CaGaN (P4/nmm) by PET-OMAD-S (machine-learned potential) (remark: without LO-TO splitting) => highest optical phonon frequency at Γ 702 cm-1
VPd (P4/mmm) by HSE12s => density of states N(E) averaged over approximately EF ± 0.2 eV 0.672 states/eV per atom, Fermi-surface average of vF 5.312 10⁵ m/s